Calculated properties

perovskite superlattice with SrTiO$_3$ and CaTiO$_3$ layered parallel to the (111) plane, 1 cation planes alternating with 3, at zero stress, P21 space group, pseudo-cubic axes ordered a ≤ b ≤ c by LDA (remark: not checked against measurements; functionals disagree on how polar it is; omits the quantum motion that keeps real SrTiO3 non-polar) -> mean Ti polar displacement ⟨u$_a$⟩ 0.000 Å, mean polar displacement Δ_Ti along b 0.013 Å, mean polar off-centring of titanium along the c axis 0.013 Å
Mg5Ga2 in Ibam, r2SCAN structure, axes c < a < b by HSE06 + Boltzmann transport with a constant mean free path (remark: the same calculation in r2SCAN missed its lab check; the mean Hall coefficient's sign depends on the scattering that is assumed) -> ordinary low-field Hall coefficient R$_H$ for B ∥ a at 295 K (negative for electrons) -0.393 ×10⁻¹⁰ m³/C, ordinary Hall coefficient for B ∥ b and ω$_{cτ}$ ≪ 1 at 295 K (R$_H$ < 0 for electrons) -0.282 ×10⁻¹⁰ m³/C, ordinary Hall coefficient R$_0$ in the low-field limit (T = 295 K, H ∥ c, negative for electrons) 0.503 ×10⁻¹⁰ m³/C, 295 K ordinary Hall coeff. (low field, avg. over directions, − for electrons, + for holes) -0.058 ×10⁻¹⁰ m³/C
oxygen vacancy in amorphous indium–gallium–zinc oxide (In:Ga:Zn atomic ratio 3:2:1), averaged across samples by r2SCAN + transition-state theory (remark: a learned potential made the glass; not checked against measurements) -> defect diffusivity at 100 °C in charge state +2, as log10(D in cm²/s) -17.9, defect diffusivity at 200 °C in charge state +2, as log10(D in cm²/s) -14.4, defect diffusivity at 300 °C in charge state +2, as log10(D in cm²/s) -12.2, defect diffusivity at 400 °C in charge state +2, as log10(D in cm²/s) -10.6
monoclinic ZrO2 in P21/c, interstitial F next to interstitial H, charge +1, spin 1/2, about C1 symmetry, nucleus: Zr with 7 O at 2.05 to 2.28 Å, 4.29 Å from the atom with the most spin by HSE (remark: the isotropic part is numerically unsure by about 3 MHz; the isotropic part lacks core polarization) -> ⁹¹Zr principal hyperfine coupling constant of smallest magnitude -6.53 MHz, intermediate-magnitude principal value of the ⁹¹Zr hyperfine tensor -6.62 MHz, zirconium-91 principal hyperfine coupling (largest in magnitude) -15.0 MHz
rutile TiO2 with 1 La for Ti and 1 F for O in 8 formula units, lowest arrangement found, stress-free, space group P1, the ideal rutile cell's axes a ≤ b, single domain at 0 K and fixed strain by GGA-PBEsol (remark: the same calculation in r2SCAN+rVV10 missed its lab check; the rutile cell is partly reconstructed; the cell is polar, so this may be a frozen ferroelectric's response; undoped rutile TiO2 comes out much too soft) -> orientationally averaged static dielectric constant 38.5, total (electronic + ionic) dielectric constant along a 33.3, static dielectric constant along b 34.0, static k value in the c direction 48.3
substrate-free HfO$_2$ film 6 cation layers thick, cut parallel to the ($\bar{1}$11) plane of the monoclinic P21/c crystal, bare, doped with 1 N for O and 1 F for O per 44 Å² cell, dopants in the second cation layer by PBEsol on r2SCAN+rVV10 geometries (remark: not checked against measurements) -> solution energy (taking up HF and NH3 and giving off H2O) 1.534 eV per N, change in the vacuum level difference across the slab relative to the undoped slab (surface closer to the dopants minus surface farther away) 0.08 eV
exit-channel complex of the gas-phase SiCl$_3$(CH$_2$CH$_2$CH$_3$) + Si(NH$_2$)$_4$ → SiCl$_2$(NH$_2$)(CH$_2$CH$_2$CH$_3$) + SiCl(NH$_2$)$_3$ reaction, singlet; second reactant: a molecular model of an amino group; surface modeled: silicon nitride by ωB97X-D3(BJ) -> r_Si–Cl (bond formed during the reaction) 2.07 Å, Si–Cl Mayer BO (bond made in the reaction) 1.08
Rh$_5$B$_4$ in P6$_3$/mmc, No. 194 by r2SCAN+rVV10//rev-vdW-DF2 (remark: not checked against measurements; has imaginary modes) -> E$_f$ -0.4 eV atom⁻¹
α-Al$_2$O$_3$, Ga$_\text{Al}$, charge -1, spin 1/2, about C3 symmetry, nucleus: Ga with 6 O at 2.00 to 2.26 Å, part of the defect and with the most spin by PBEsol on HSE06 geometries (remark: this charge is never the stable one) -> e²qQ/h for ⁶⁹Ga 20.1 MHz, Voronoi spin population of the atom 0.379 electrons
amorphous In-Ga-Zn oxide (In:Ga:Zn = 3:1:1), O atom (bonded to 2 In and 2 Ga; 3.56 Å from the defect) at an O vacancy holding one H (charge -1; as H on metal; the missing O was bonded to 3 In; nearest metals In at 1.8 Å, In at 1.9 Å, In at 2.1 Å, Ga at 3.5 Å and In at 3.7 Å) by r²SCAN (remark: not checked against measurements; a learned potential made the glass; it may ionize in a larger cell; metals trap two of the electrons, and in HSE06 such forms are almost never as stable as charge +1; without the cell's charged background, about 0.2 eV higher per unit of positive charge; with the core hole its sign may differ) -> initial-state oxygen 1s core-electron binding energy minus its mean value in the film without defects 0.30 eV, initial-state O 1s core-level binding energy shift relative to the same atom in the defect-free structure -0.06 eV
dissociation of adsorbed CHC(CH)N into adsorbed CHCCH and N on Mo(111) by RPBE//rev-vdW-DF2 -> activation barrier relative to the adsorbed reactant 0.67 eV
SiO* + * → O* + Si* on Si-terminated tetragonal MoSi$_2$(112), with * a surface site by harmonic transition-state theory on rev-vdW-DF2 (remark: this method missed its lab check on barriers) -> log10 of the reverse rate coefficient in s⁻¹ per surface site at 300 °C, for unit coverages of the reacting species 6.1, log₁₀ of the surface reaction probability per collision from the gas phase at 300 °C 0.0
Mn_Ni at the Σ3 (111)[1$\bar{1}$0] STGB in CsCl-type NiAl, solute coverage of one atom per 0.57 nm² by GGA-PBEsol (remark: not checked against measurements) -> Δ(2γ_int) per solute atom in the Rice-Wang model, solute at its most stable site on either fracture surface (negative = embrittling) 0.03 eV
L12 TiRh$_3$, at the r2SCAN equilibrium geometry by PBEsol + Boltzmann transport with a constant mean free path (remark: the same calculation in r2SCAN missed its lab check) -> effective carrier density derived from the magnitude of the averaged Hall coefficient at 295 K 4.99 ×10²² cm⁻³, Hall mobility per nm of mean free path at 295 K 1.80 cm²/(V s)
amorphous Ga2O3, O atom (bonded to 3 Ga; 2.81 Å from the defect) at an O vacancy (charge 0; the missing O was bonded to 3 Ga; nearest metals Ga at 1.6 Å, Ga at 1.6 Å, Ga at 3.0 Å, Ga at 3.1 Å and Ga at 3.8 Å) by r²SCAN (remark: such values missed their lab check; a learned potential made the glass) -> ¹⁷O NMR quadrupolar coupling parameter C_Q 5.98 MHz, EFG asymmetry parameter η 0.19
amorphous phase of In-Ga-Zn-O with 2:2:1 cation stoichiometry, H atom (of a hydroxyl; nearest O at 0.977 and 1.81 Å; its O has In at 2.09 Å (which has 5 O), In at 2.28 Å (6 O)) at interstitial H (charge +1; as a hydroxyl; nearest metals In at 2.4 Å, In at 2.6 Å, Ga at 2.7 Å, In at 3.1 Å and In at 3.3 Å) by LAK on r2SCAN geometries (remark: such values missed their lab check, which had only other elements; a learned potential made the glass; includes a lasting rearrangement of the glass) -> nuclear quadrupole coupling constant C_Q of ²H 0.258 MHz, EFG asymmetry parameter η 0.06
4H-SiC, Zr$_\text{C}$, site 2a, first coordination shell 4 × Si, average site–Si distance 1.89 Å by r2SCAN with HSE06 band edges (remark: less sure for a partly filled d or f shell; the host's gap may be too narrow) -> transition level ε(2+/+) measured from the VBM 1.72 eV, transition level ε(2+/+) measured down from the CBM 1.42 eV, transition level ε(+/0) measured from the VBM 2.52 eV, transition level ε(+/0) measured down from the CBM 0.61 eV, transition level ε(0/-) measured from the VBM 2.85 eV, transition level ε(0/-) measured down from the CBM 0.29 eV
Sb_Ta substitutional defect in amorphous TaN, avg. over sites by RPBE on r2SCAN geometries (remark: not checked against measurements; a learned potential made the glass) -> substitutional formation energy referenced to bulk Sb and bulk Ta 3.90 eV
bare TiN(100), reaction Mo(C6H6)2 → C12H11Mo* + H* (by C-H scission, on the surface's metal atoms) at a full inhibitor layer of acetylacetone (enol) (bound by Hacac → C5H7O2* + ½ H2; 3.4 per nm²), less one molecule per cell,, 1.78 nm² cell, gas at 10 Pa by transition-state theory on rev-vdW-DF2//r2SCAN+rVV10 (remark: not checked against measurements; a structure isn't fully relaxed; from a constrained structure, not a true saddle; its electronic state is in doubt; the final products' energy is unknown; with estimated vibrations) -> log₁₀ of the net reaction rate per surface site (s⁻¹) at 150 °C, side reactions ignored -32.5, log₁₀ of the net reaction rate per surface site (s⁻¹) at 250 °C, side reactions ignored -26.2, log₁₀ of the net reaction rate per surface site (s⁻¹) at 350 °C, side reactions ignored -22.0
acac* → CH$_3$C(O)CHC(CH$_2$)O* + H* reaction on aluminum/iridium-terminated IrAl(110), acac: acetylacetonate by optB88-vdW//rev-vdW-DF2 (remark: not checked against measurements) -> energy of reaction with all species adsorbed separately -0.38 eV
OH-terminated amorphous SiO$_2$ (4.1 OH nm⁻²), Si atom (in Cl5Si2; bonded to 2 Cl and Si, and to O of the surface) of the adsorbed product of the step O-H* + Si2Cl6 → O-Si(SiCl3)Cl2* + HCl (SiCl3 = trichlorosilyl), at a coverage of 0.69/nm² by HSE06 ΔSCF on r2SCAN+rVV10 geometries (remark: its lab check passed, but had no case like this; one small patch, and a learned potential made the glass; the surface is metastable, as it has a lower form; the product may have lower forms) -> Si 2p3/2 XPS binding energy referred to the vacuum level of the surface before adsorption and calibrated to a single measured peak 108.68 eV, ΔE$_B$(Si 2p3/2) relative to the substrate line -0.23 eV
wurtzite GaN co-doped with Be (16.7% of cation sites) and Zr (16.7% of cation sites), σ = 0, monodomain, single SQS configuration, Ga$_{32}$Be$_8$Zr$_8$N$_{48}$ by HSE (remark: not checked against measurements) -> piezoelectric stress constant e33 1.98 C/m2, piezoelectric stress constant e31 -0.45 C/m2, piezoelectric stress constant e15 -0.15 C/m2, e31,f -1.29 C/m2
RbHg$_2$ in Imma, No. 74, r2SCAN-optimized geometry with lattice parameters a < b < c by HSE06 + Boltzmann transport with a constant mean free path (remark: not checked against measurements) -> relative resistivity change in a transverse magnetic field (orbital effect, averaged over three axes, B times mean free path of 100 T nm) 2.1 %, relative resistivity change in a transverse magnetic field (orbital effect, averaged over three axes, B times mean free path of 1000 T nm) 52 %, orbital Δρ/ρ (B ∥ I, three-axis average, Bℓ = 100 T nm) 1.9 %, orbital Δρ/ρ (B ∥ I, three-axis average, Bℓ = 1000 T nm) 32 %
β-Si$_3$N$_4$, Mg$_\text{Si}$-Mg$_\text{Si}$ complex, charge -2, C1 symmetry, atom: the defect's Mg, with 4 N as neighbours by r²SCAN (remark: the defect has a further local mode, which wasn't calculated; further local modes may be missing) -> single-atom spring constant k$_{max}$ along the stiffest direction with all other atoms clamped 24.6 eV/Å², on-site force constant along the intermediate principal axis (all other atoms fixed) 18.2 eV/Å², self-force constant along the softest principal axis with the rest of the lattice frozen 11.4 eV/Å²